interstitial Sr atom in organosilicate glass (SiCOH) with CH3:Si = 1:1, charge state +1, averaged over the lowest-energy site in each cell / DFT (r2SCAN) (remark: the glass is a bond-switching model) / Bader charge of Sr 1.35 e / net spin moment 1 μB
single Sr atom on freestanding pristine hexagonal bilayer SiO2, where the adatom comes to rest / r2SCAN+rVV10 / Bader charge of Sr 0.91 e / Hirshfeld moment of Sr 0.34 μB / net spin moment 0 μB / shortest Sr-O distance 2.73 Å / shortest Sr-Si distance 3.42 Å
one Sr atom on a substrate-free 1H-WS2 single layer with an isolated S vacancy in the upper atomic plane of S, adatom binding site reached from the lower side / r2SCAN+rVV10 / Bader charge of Sr 1.57 e / Hirshfeld moment of Sr 0.00 μB / net spin moment 0 μB / shortest Sr-S distance 2.72 Å
Sr on free-standing graphene with a quadruple vacancy formed by removing one C and its three nearest neighbours, where the adatom comes to rest / r2SCAN+rVV10 / Bader charge of Sr 1.59 e / Hirshfeld moment of Sr 0.00 μB / net spin moment 0 μB / shortest Sr-C distance 2.73 Å
additional Sr atom in F-doped silica glass (SiOF) with 7% F, in charge state +2, mean value across supercells / DFT (r2SCAN) (remark: the glass is a bond-switching model) / Bader charge of Sr (at the transition state of migration) 1.78 e / net spin moment (at the transition state of migration) 0 μB / distance from Sr to its nearest atom (at the transition state of migration) 2.43 Å / strain energy of the glass (at the transition state of migration) 1.48 eV
Sr single atom + 2 V_S (adjacent, both top layer) in free-standing 1H-MoS2 monolayer, at its adsorption site for approach from above / r2SCAN+rVV10 / Bader charge of Sr 1.52 e / Hirshfeld moment of Sr 0.01 μB / net spin moment 0 μB / shortest Sr-S distance 3.06 Å / shortest Sr-Mo distance 3.28 Å
interstitial Sr in amorphous Al2O3, charge state +2, averaged over the lowest-energy site in each cell / DFT (r2SCAN) (remark: a learned potential made the glass) / Bader charge of Sr 1.63 e / net spin moment 0 μB
interstitial Sr in amorphous SiO2, charge state 0, averaged over the lowest-energy site in each cell / DFT (r2SCAN) (remark: a learned potential made the glass) / Bader charge of Sr 1.68 e / net spin moment 0 μB